Crystal  Space group  System  Method  Remark  CBM depth below vacuum [eV]  measured
tetragonal ordered Mg0.5Zn0.5O (110) surface  P4/mmm  d_slab = 6.4 Å  PBE+D4  -  3.2  -
rhombohedral In3GaAlAs5 (11-20) surface  R3m  d_slab = 6.3 Å  PBEsol  -  4.7  -
tetragonal PbSnO2  P4mm  2D sheet, thickness 1 layer  rev-vdW-DF2  doubtful  2.1  -
InN (11-20) surface  -  d_slab = 3.6 Å  revPBE+D3(BJ)  -  4.2  InN (P63mc): electron affinity = 5.8 eV (approximate value)
rhombohedral CsBiF6 (11-20) surface  R-3  d_slab = 8.0 Å  PBEsol  -  6.2  -
monoclinic Ga4Te2SeS  Pm  2D sheet, 2-layer-thick film  PBE+D3(BJ)  doubtful  4.2  -
GaP (110) surface  -  d_slab = 11.5 Å  PBEsol  -  4.3  electron affinity = 3.45 eV (single crystal, (110) face, cleaved surface, approximate preliminary value, photoemission)
trigonal LaLuO3 (11-20) surface  P3m1  d_slab = 7.5 Å  PBE  -  1.4  -
rhombohedral CdSiCl6  R3  2D sheet, thickness 1 layer  LDA  -  3.8  -
trigonal ZnSnN2 (11-20) surface  P3m1  d_slab = 6.8 Å  RPBE  -  4.6  -
fluorite CdF2 (111) surface  -  d_slab = 15.8 Å  RPBE  -  4.9  CdF2 (fluorite, Fm-3m): electron affinity = 4 eV (single crystal, photoemission yield)
GaAlTe2  P3m1  sheet, 2 layers  r2SCAN+D3(BJ)  -  3.7  -